(100)-oriented HfSnZr surface in P4/nmm, 4.1 Å slab by DFT (r2SCAN) -> surface energy 1.7 J/m2
(101)-oriented NiRh4 surface in I4/m, 9.4 Å slab by DFT (PBEsol) -> surface energy 2.9 J/m2
(110)-oriented MgPd2Zr surface in P4/mmm, 6.8 Å slab by DFT (r2SCAN) -> surface energy 1.3 J/m2
(100)-oriented InPd2Ti2 surface in P4/mbm, 7.4 Å slab by hybrid DFT (HSE06) (remark: doubtful: it includes the strain energy of another functional's geometry) -> surface energy 1.8 J/m2
(001)-oriented SiTa surface in P2_13, 7.5 Å slab by PET-OMat-S (machine-learned potential) -> surface energy 2.1 J/m2
Ru3Co2Ni in P3m1, (11-20) surface, 3.9 Å film by MACE-MPA-0 (machine-learned potential) -> surface energy 2.6 J/m2
(11-20)-oriented ordered Hg0.4Zn0.6Se0.6Te0.4 surface in R3m, 4.2 Å slab by MACE-MPA-0 (machine-learned potential) -> surface energy 0.1 J/m2
(11-20)-oriented CdS surface in R3m, 8.2 Å slab by DFT-LDA (remark: doubtful: it includes the strain energy of another functional's geometry) -> surface energy 0.5 J/m2
(10-11)-oriented Ag2Cu5 surface in R-3m, 11.5 Å slab by vdW-DF2 (remark: doubtful: it includes the strain energy of another functional's geometry) -> surface energy 0.6 J/m2
CsLi2BiBr6 in R-3, (11-20) surface, 10.4 Å film by PET-OMat-S+D3(BJ) (machine-learned potential) -> surface energy 0.2 J/m2
(110)-oriented Ag4CuZn5 surface in P4/mmm, 6.3 Å slab by DFT (r2SCAN) -> surface energy 1.1 J/m2
(110)-oriented Co2Ga3V surface in P4/mmm, 5.9 Å slab by DFT (PBEsol) (remark: doubtful) -> surface energy 1.8 J/m2
(110)-oriented AgGd2Zn surface in P4/mmm, 5.1 Å slab by DFT (r2SCAN) -> surface energy 1.0 J/m2
(010)-oriented ordered CdS0.2Se0.2Te0.6 surface in Cm, 4.4 Å slab by r2SCAN+SOC (remark: doubtful: it includes the strain energy of another functional's geometry) -> surface energy 0.3 J/m2
(11-20)-oriented 1T-PdSe2 surface, 3.8 Å slab by DFT (r2SCAN) -> surface energy 0.4 J/m2
(100)-oriented CuHfPdSi2 surface in I-4m2, 7.5 Å slab by hybrid DFT (HSE06) (remark: doubtful: it includes the strain energy of another functional's geometry) -> surface energy 2.0 J/m2
(11-20)-oriented IrKS2 surface in P-3m1, 14.7 Å slab by DFT (PBEsol) -> surface energy 0.9 J/m2
wolframite-type ScTaO4 in P2/c, (110) surface, 11.0 Å film by MACE-MPA-0 (machine-learned potential) -> surface energy 1.3 J/m2
(100)-oriented CuPt5 surface in C2/m, 11.6 Å slab by hybrid DFT (HSE06) (remark: doubtful: it includes the strain energy of another functional's geometry) -> surface energy 1.9 J/m2
(001)-oriented CoO3Rb2 surface in Cmce, 13.0 Å slab by hybrid DFT (HSE06) (remark: not the ground state; doubtful: it includes the strain energy of another functional's geometry) -> surface energy 0.4 J/m2
(11-20)-oriented Ca2LuO6Sb surface in R-3, 5.7 Å slab by MACE-MPA-0 (machine-learned potential) -> surface energy 1.1 J/m2
(010)-oriented O3SrZr surface in C2/c, 10.0 Å slab by r2SCAN+D3(BJ) -> surface energy 1.4 J/m2
(110)-oriented CaRh5Y4 surface in P4/mmm, 7.2 Å slab by hybrid DFT (HSE06) (remark: doubtful: it includes the strain energy of another functional's geometry) -> surface energy 1.4 J/m2
(100)-oriented BiCl6CuTl surface in C2, 10.4 Å slab by hybrid DFT (HSE06) -> surface energy 0.1 J/m2
(11-20)-oriented MgMnO6Sc2 surface in R-3, 5.3 Å slab by CHGNet 0.3.0 (machine-learned potential) -> surface energy 0.9 J/m2
AgBiF4 in P4/mmm, (101) surface, 13.0 Å film by hybrid DFT (HSE06) -> surface energy 0.2 J/m2
(111)-oriented Mn3Pt surface in Pm-3m, 6.2 Å slab by hybrid DFT (HSE06) (remark: doubtful: it includes the strain energy of another functional's geometry) -> surface energy 0.9 J/m2
(100)-oriented GeIrMg surface in P4/nmm, 10.2 Å slab by PET-OMat-S (machine-learned potential) -> surface energy 1.2 J/m2
(001)-oriented HfPo surface in Fm-3m, 5.9 Å slab by hybrid DFT (HSE06) (remark: doubtful: it includes the strain energy of another functional's geometry) -> surface energy -0.6 J/m2
(110)-oriented Al4Ni surface in I4/mmm, 7.8 Å slab by SOGGA -> surface energy 1.6 J/m2
Sc2NO in C2/c, (001) surface, 6.7 Å film by DFT (PBEsol) -> surface energy 1.4 J/m2
Ba2AgIn2 in C2/m, (010) surface, 7.8 Å film by DFT (PBEsol) -> surface energy 0.6 J/m2